Crystal	Case	Theory	Remark	Result
bare β-Si3N4(0001)	reaction HfCl4 → HfCl3* + Cl* (dissociative adsorption), surface cell area 1.50 nm²	r2SCAN+rVV10	other bonds change too; the saddle covers only a later part of the step	d(Hf–N) at the TS (bond formed) 2.18 angstrom; d(Cl–Si) at the TS (bond formed) 2.64 angstrom; TS bond length of the Hf–Cl bond that is cleaved 4.04 angstrom; lower limit of the transition-state imaginary frequency 181 1/cm
CoSi2(111) (bare, Si-Co-Si termination)	reaction Hf(NMe2)4 → Hf(NMe2)3* + NMe2* (Hf(NMe2)4 = tetrakis(dimethylamido)hafnium), 1.10 nm² surface unit cell	r2SCAN+rVV10	crowded by its periodic images	dTS(Hf–N) of the bond cleaved in the reaction 3.28 angstrom; TS imaginary frequency (lower bound) 149 1/cm
pristine TiN(100) surface	reaction Hf(NMe2)3* → Hf(NMe2)2* + NMe2* (further dissociation; following Hf(NMe2)4 → Hf(NMe2)3* + NMe2*; the grafted Hf is bonded to one N of the surface), surface cell area 1.16 nm²	r2SCAN+rVV10	its electronic state is in doubt	TS bond length of the Hf–N bond that is cleaved 3.42 angstrom; lower limit of the transition-state imaginary frequency 206 1/cm
clean copper (100) surface	reaction Hf(NEtMe)4 → Hf(NEtMe)3* + NEtMe* (Hf(NEtMe)4 = tetrakis(ethylmethylamido)hafnium), 1.01 nm² surface unit cell	r2SCAN+rVV10	crowded by its periodic images	dTS(Hf–N) of the bond cleaved in the reaction 2.64 angstrom; TS imaginary frequency (lower bound) 27 1/cm; zero-point correction to the TS energy referenced to the separated reactants 0.02 eV
pristine W(110) surface	reaction Hf(NMe2)4 → Hf(NMe2)3* + NMe2* (dissociative adsorption), surface cell area 1.13 nm²	r2SCAN+rVV10	-	TS bond length of the Hf–N bond that is cleaved 2.45 angstrom; lower limit of the transition-state imaginary frequency 65 1/cm